[r²SCAN] Ca2Mg3Pd in R-3m: reflectance at 450 nm = 59 %, reflectance at 550 nm = 78 %, reflectance at 633 nm = 80 %, reflectance at 650 nm = 80 %